{"compound": "solute O at the Mo(110)/bcc-Ta(110) CSL heterointerface", "system": "most stable site, one solute atom per 0.63 nm², matched at 9:8 surface cells, rotated by 19.5°, Ta strained by 1.1% and 1.1%", "method": "r2SCAN", "remark": "an idealized interface, with no sites tried inside the Ta; an atom of the conductor has entered the other material", "smallest O-Ta spacing around the O solute [Å]": 1.99, "Bader charge of the oxygen solute [e]": -1.41, "Voronoi volume of the O solute [Å^3]": 10.3}